First-principles data

crystal  space group  functional  computed least direct gap [eV]
LiLaTi2O6  R3  HSE06 hybrid DFT  5.41